DFT results

According to r2SCAN + transition-state theory, O-vacancy defect in low-density a-InGaZnO<sub>4</sub> (4.75 g cm⁻³) (structure 6, 168 atoms per cell) (remark: a learned potential made the glass; not checked against measurements) has a log₁₀ D<sub>eff</sub> (cm² s⁻¹) at 100 °C, accounting for trapping in charge state 0, with the Fermi level at the conduction-band minimum of -23.9, a log₁₀ D<sub>eff</sub> (cm² s⁻¹) at 200 °C, accounting for trapping in charge state 0, with the Fermi level at the conduction-band minimum of -19.1, a log₁₀ D<sub>eff</sub> (cm² s⁻¹) at 300 °C, accounting for trapping in charge state 0, with the Fermi level at the conduction-band minimum of -15.9 and a log₁₀ D<sub>eff</sub> (cm² s⁻¹) at 400 °C, accounting for trapping in charge state 0, with the Fermi level at the conduction-band minimum of -13.6. According to RPBE//r2SCAN+rVV10, tris(dimethylamino)(methyl)silane adsorbed on TiN (100), bare (1.16 nm² periodic slab model) (remark: not checked against measurements) has an E<sub>ads</sub> of the molecule (negative = bound) of 1.29 eV.